{"compound": "InGaZnO4 (amorphous)", "system": "Ga atom (neighbours O at 1.91, 1.95, 2.06 and 2.06 Å; H at 1.57 Å; nearest metal Ga at 2.94 Å; 1.57 Å from the defect) at an O vacancy holding one H (charge +1; as H on metal; the missing O was bonded to 2 Ga and 1 Zn; nearest metals Ga at 1.9 Å, Zn at 2.4 Å, Ga at 2.9 Å, Ga at 3.0 Å and In at 3.5 Å)", "method": "DFT (r2SCAN)", "remark": "such values missed their lab check; a learned potential made the glass", "quadrupole coupling C_Q of ⁷¹Ga [MHz]": -21.5, "field-gradient asymmetry η": 0.64}